Calculated properties

Q: What does PBEsol on HSE06 geometries give for Al on Hf's site next to W on Hf's site in monoclinic HfO2 in P21/c (charge 0, spin 1/2, about C1 symmetry, nucleus: Hf with 7 O at 2.02 to 2.24 Å, 3.38 Å from the atom with the most spin) (remark: hardly checked against measurements for such a metal; the isotropic part lacks core polarization)?
A: The ¹⁷⁷Hf Fermi contact hyperfine interaction is 34.1 MHz and the ¹⁷⁷Hf dipolar HFC A_dip (A∥ = A_iso + 2A_dip) is 1.20 MHz.